Task: estimate the r²SCAN+rVV10 result for trimethylamine adsorbed on amorphous HfO₂ with 6.7×10¹⁴ OH/cm² (1.19 nm² cell) (remark: one patch of a glass that a learned potential made).
Answer: shortest distance from the molecule's N to the surface's Hf 2.56 Å and net Bader charge of the adsorbed molecule 0.04 e